First-principles data

Li3Ge4Br11 (C2, No. 5)
functional: r²SCAN+D4
magnetization M: 0.00 μB/atom